DFT results

formula; system; method; remark; Arrhenius parameter Ea for the rate constant from the adsorbed state at 250 °C [eV]; base-10 logarithm of the Arrhenius A factor for reaction from the adsorbed precursor state in s⁻¹ at 250 °C; log10(k/s⁻¹) from the adsorbed state at 250 °C; common logarithm of the rate coefficient for the reverse process (per second) at 250 °C; log10 of the probability of reaction per gas-surface collision at 250 °C
OH-terminated amorphous SiO₂ (4.1 OH nm⁻²); "reaction [C4H10O2Si]H* + RuO4 → [C4H10O2Si]ORuO2(OH)* at a full inhibitor layer of butyltrihydroxysilane (bound by Si(nBu)(OH)3 + H* → SiC4H11O2* + H2O; 2.8 per nm²), less one molecule per cell,, 1.45 nm² cell, gas at 10 Pa"; transition-state theory on r2SCAN+rVV10; "not checked against measurements; an unconfirmed saddle; one patch of a glass that a learned potential made; the slab has a lower form; with estimated vibrations"; 1.07; 11.6; 1.2; -5.8; -8.1